Computed values

We ran DFT-PBEsol on YScCSe (P-6m2, No. 187) and found that its bulk modulus K is 113 GPa.

We ran MACE-MPA-0 (machine-learned potential) on CuAu3Ag8 (C2/m) and found that its bulk modulus K is 95 GPa.

When Mg2HgZnTe4 (P-4m2) is calculated with PET-MAD-S 1.6 (machine-learned potential), the bulk modulus K is 39 GPa.

When Ti5NbCN5 (P3m1, No. 156) is calculated with SevenNet-0 (machine-learned potential), the bulk modulus K is 281 GPa.

We ran DFT-HSE06 on intermetallic TiAuGa (F-43m, No. 216) and found that its bulk modulus K is 134 GPa.

We ran PET-OMat-S (machine-learned potential) on the calcium lead tin telluride CaPb2SnTe4 (P2/m, No. 10) and found that its bulk modulus K is 40 GPa.

When ScIrRhSi2 (I-4m2) is calculated with DFT-HSE06, the bulk modulus K is 193 GPa.

When intermetallic Ru2Ni3Ag (P4/mmm, No. 123) is calculated with HSE12s, the bulk modulus K is 206 GPa.

When Zr3Ti3MnCo2Pd3 (Cmm2, No. 35) is calculated with DFT-PBEsol (remark: doubtful: it relaxed to a cell whose proportions differ from the given one's by over 8%), the bulk modulus K is 168 GPa.

When intermetallic PdCuZnAl (P4mm, No. 99) is calculated with DFT-PBEsol, the bulk modulus K is 149 GPa.

When RuPtGa2 (P4/mmm) is calculated with DFT-HSE06, the bulk modulus K is 217 GPa.

We ran MACE-MPA-0 (machine-learned potential) on Pt4P3N5 (R3, No. 146) and found that its bulk modulus K is 116 GPa.